Formula & Symmetry & System & experiment & Method & Remark & Result \\
\hline
Sc$_4$SnO$_2$Se & P-6m2 & - & - & HSE06 hybrid DFT & - & calculated E$_g$ 0.00 eV \\
ZrSn$_3$SSe$_7$ & P3m1 & - & - & rVV10 & - & E$_f$ -0.57 eV atom⁻¹ \\
Ti$_3$S$_2$Se$_4$ & P3m1 & under biaxial strain of -0.5% in the (0001) plane & - & optB88-vdW & - & electronic DOS in a window of about ±0.2 eV centered on the Fermi energy 0.265 states/eV per atom; strain energy per atom 0.482 meV per atom; mean in-plane stress σ$_∥$ (positive = tensile) -0.700 GPa \\
ScTaO4 & I-4m2 & -2.25% uniaxial strain along [001] & - & DFT (PBEsol) & without LO-TO splitting & highest Γ-point phonon frequency 686 1/cm \\
PtCo3 & Pm-3m & - & - & DFT-LDA & - & average volume per atom 11.4 A^3/atom \\
Ga2Al2BAs5 & R3m & +1% biaxial strain in the (10-10) plane & - & DFT (PBEsol) & - & strain energy per atom 2.061 meV per atom; mean in-plane stress σ$_∥$ (positive = tensile) 1.557 GPa \\
Rh$_3$Zn & P6$_3$/mmc & - & - & DFT-LDA & - & electronic DOS in a window of about ±0.2 eV centered on the Fermi energy 1.308 states/eV per atom \\
LaCu$_4$In & F-43m & - & - & DFT (PBEsol) & - & B$_0$ 106 GPa \\
BeGePAs & I2$_1$2$_1$2$_1$ & - & - & LMBJ & - & hole eff. mass (directional harmonic avg.) 0.284 m_e \\
rock-salt HfC & - & - & - & SG4 & without LO-TO splitting & highest Γ-point phonon frequency 458 1/cm \\
C40 TaSi$_2$ & - & - & - & SevenNet-0 (machine-learned potential) & without LO-TO splitting & highest Γ-point phonon frequency 369 1/cm \\
Ga$_2$AlTe$_3$ & C2/m & uniaxial ε_[010] = +2.4%, ε$_⊥$ = 0 & - & r²SCAN+D3(BJ) & - & ⟨d$_{NN}$⟩ 2.558 angstrom; minimum first-shell coordination distance d$_{min}$ of Al 2.465 angstrom; d$_{max}$ from Al to its first coordination shell 2.670 angstrom \\
Ga$_2$Al$_3$N$_5$ & Imm2 & external pressure of 10 GPa & - & DFT (PBEsol) & without LO-TO splitting & highest Γ-point phonon frequency 806 1/cm \\
YScO$_3$ & R3c & - & YScO3 (cubic sesquioxide, Ia-3): thermal conductivity 4.1 W/(m K) (single crystal, undoped) & PET-MAD-S 1.6 (machine-learned potential) & - & Tr(κ$_L$)/3 at room temperature 11.70 W/mK; phonon thermal conductivity perpendicular to the c-axis at room temperature 12.13 W/mK; κ$_L$,c(300 K) 10.83 W/mK; isotropic average of the lattice thermal conductivity tensor at room temperature in the absence of isotopic disorder 11.70 W/mK \\
SrThBr$_6$ & R-3 & - & - & r²SCAN0 & - & calculated lowest direct band-gap energy E$_{dir}$ 6.678 eV \\
Ba$_3$SrCa$_2$F$_6$ & C2/m & - & - & r2SCAN meta-GGA & - & average volume per atom 27.0 A^3/atom \\